DFT results

Within r²SCAN, BaAgSi₃ in I4mm, no. 107 is found to have a formation energy of -0.20 eV atom⁻¹.

MgCdHg3Te5 in R3m was studied in GGA-PBEsol, where its cell volume per atom equals 34.2 Å³ per atom.